* Sr4Ca3MnO8 (space group R-3m): r2SCAN+U rms displacement at 298 K (O, c) 0.092 Å, rms displacement at 298 K (O, perpendicular to c) 0.095 Å
* CsSCN (space group Pnma): r2SCAN+rVV10 rms displacement at 298 K (N, a) 0.208 Å, rms displacement at 298 K (N, b) 0.206 Å, rms displacement at 298 K (N, c) 0.195 Å, rms displacement at 298 K (S, a) 0.199 Å, rms displacement at 298 K (S, b) 0.210 Å, rms displacement at 298 K (S, c) 0.199 Å
* In2TlRb3O6 (space group C2/m): r2SCAN rms displacement at 298 K (Rb, a) 0.101 Å, rms displacement at 298 K (Rb, b) 0.101 Å, rms displacement at 298 K (Rb, c) 0.102 Å, rms displacement at 298 K (Tl, a) 0.068 Å, rms displacement at 298 K (Tl, b) 0.068 Å, rms displacement at 298 K (Tl, c) 0.082 Å
* Cr3AlZn2Se8 (space group R-3m): r2SCAN rms displacement at 298 K (Zn, c) 0.097 Å, rms displacement at 298 K (Zn, perpendicular to c) 0.096 Å, rms displacement at 298 K (Al, c) 0.086 Å, rms displacement at 298 K (Al, perpendicular to c) 0.096 Å, rms displacement at 298 K (Cr, c) 0.079 Å, rms displacement at 298 K (Cr, perpendicular to c) 0.079 Å
* NiRhAsO6 (space group P-31c): r2SCAN+U rms displacement at 298 K (Ni, c) 0.071 Å, rms displacement at 298 K (Ni, perpendicular to c) 0.065 Å, rms displacement at 298 K (Rh, c) 0.059 Å, rms displacement at 298 K (Rh, perpendicular to c) 0.050 Å, rms displacement at 298 K (As, c) 0.067 Å, rms displacement at 298 K (As, perpendicular to c) 0.054 Å
* Al2Ba3N4 (space group C2/c): r2SCAN rms displacement at 298 K (Ba, a) 0.109 Å, rms displacement at 298 K (Ba, b) 0.112 Å, rms displacement at 298 K (Ba, c) 0.113 Å, rms displacement at 298 K (Al, a) 0.080 Å, rms displacement at 298 K (Al, b) 0.072 Å, rms displacement at 298 K (Al, c) 0.075 Å
* Nd2As4O9 (space group P-1): r2SCAN rms displacement at 298 K (O, a) 0.139 Å, rms displacement at 298 K (O, b) 0.103 Å, rms displacement at 298 K (O, c) 0.153 Å
* CuFe2As2O10H2 (space group P-1): r2SCAN+U rms displacement at 298 K (Cu, a) 0.102 Å, rms displacement at 298 K (Cu, b) 0.071 Å, rms displacement at 298 K (Cu, c) 0.084 Å, rms displacement at 298 K (Fe, a) 0.078 Å, rms displacement at 298 K (Fe, b) 0.074 Å, rms displacement at 298 K (Fe, c) 0.077 Å